Calculated properties

| crystal | symmetry | system | method | total spin population on the C atoms [electrons] | total spin population on the Rh atoms [electrons] | total spin population on the Si atoms [electrons] |
|---|---|---|---|---|---|---|
| 4H-SiC | P63mc, no. 186 | Rh-on-Si substitution (RhSi), 4H polytype, charge -2, spin 3/2, on the hexagonal site of Si, about C3v symmetry | HSE | 1.04 | 1.47 | 0.48 |